HISS predicts that the nitrogen-on-oxygen substitutional defect in InGaZnO$_{4}$ (amorphous) (O site with d(O–Ga) = 1.89 Å, d(O–Zn) = 1.95 Å, d(O–In) = 2.12 Å in the defect-free cell) (remark: a learned potential made the glass; not checked against measurements, and a related check on crystals missed; a single hole may be bound too weakly; one site in one model; includes a lasting rearrangement of the glass) has a (+/0) level's depth below the conduction band minimum of 1.57 eV and a (+/0) level relative to the valence band maximum of 1.72 eV. r2SCAN+rVV10 predicts that polar orthorhombic (Pca21) HfO2 with Y on 12.5% of the cation sites and Nb on 12.5% of the cation sites (stress-free, one quasi-random Hf24Y4Nb4O64 cell) has a mean Z* of Y of 4.00 e, a mean Z* of Hf of 5.25 e, a mean Z* of Nb of 6.19 e and a mean Z* of O of -2.61 e.